Computed values

## Fe2Pd6Au(010) slab (Fmmm, orthorhombic), 11.4 Å thin film
EAM (force field) results
surface formation energy: 1.6 J/m2

## SrPt2As2(010) slab (P21/c, monoclinic), 4.5 Å thin film
LDA results
remark: doubtful: it includes the strain energy of another functional's geometry
surface formation energy: 0.9 J/m2

## Pt3Pd7(100) slab (C2/m, monoclinic), 6.9 Å thin film
HSE results
remark: doubtful: it includes the strain energy of another functional's geometry
surface formation energy: 1.7 J/m2

## CsPbTlBr6 (P312), (11-20) surface, 3.8 Å film
PBEsol+D3(BJ) results
remark: doubtful: it includes the strain energy of another functional's geometry
surface formation energy: 0.2 J/m2